Task: estimate the LAK on r2SCAN geometries result for a Ga atom (bonded to 4 O; 3.74 Å from the defect) at interstitial H (charge -1; as a hydroxyl; nearest metals Zn at 2.4 Å, In at 2.7 Å, In at 2.8 Å, Zn at 2.9 Å and In at 2.9 Å) in InGaZnO₄ (amorphous, low density, 4.75 g/cm³) (remark: such values missed their lab check; a learned potential made the glass; metals trap two of the electrons, and in HSE06 such forms are almost never as stable as charge +1; includes a lasting rearrangement of the glass).
Answer: quadrupole coupling C_Q of ⁷¹Ga 8.7 MHz